First-principles data

Crystal; Case; Method; Remark; Result
T-phase (P42/nmc) Hf0.5Zr0.5O2 (110) film with 4 layers of metal ions and vacuum on both sides; uncapped and unpassivated, fixed symmetry, Hf and Zr on alternating atomic planes, hkl referred to a 3.6 × 3.6 × 5.2 Å cell; LDA on r2SCAN+rVV10 geometries; "not checked against measurements; keeps its phase only while its symmetry is held"; "surface energy (mean of both faces) 2.4 J/m^2; excess energy over the monoclinic bulk crystal (space group P21/c) 1062.5 meV per cation; absolute vacuum-level difference between the two surfaces 0.00 eV"
slab model of the monoclinic ZrO2 (011) surface (P21/c, free-standing, 8 cation layers); clean surface, 1×2 supercell; PBEsol on r2SCAN+rVV10 geometries; not checked against measurements; "surface energy (mean of both faces) 1.5 J/m^2; excess energy over the monoclinic bulk crystal (space group P21/c) 441.0 meV per cation; absolute vacuum-level difference between the two surfaces 0.00 eV"
unsupported 6-cation-layer HfO2 (001) slab cleaved from the centrosymmetric orthorhombic Pbcn phase; orientation given for a 4.9 × 5.7 × 5.2 Å bulk cell, each surface carrying 2 adsorbed H2O per 28 Å²; one-shot HSE06 on r2SCAN+rVV10 orbitals and geometries; the same calculation in r2SCAN+rVV10 missed its lab check; "surface energy (mean of both faces, relative to the crystal and free H2O at 0 K) -0.1 J/m^2; mean H2O uptake energy per molecule, relative to the adsorbate-free film (negative if downhill) -1.565 eV"